Simulation summary

crystal; symmetry; system; method; longitudinal acoustic velocity (polycrystalline average) [km s⁻¹]; shear sound speed (polycrystalline) [km s⁻¹]; Debye temperature from elastic constants [K]
Ni-Co compound Ni3Co2; Cmmm; lattice parameters set to Rh3Co2 values; DFT (PBEsol); 4.203; 2.184; 313.9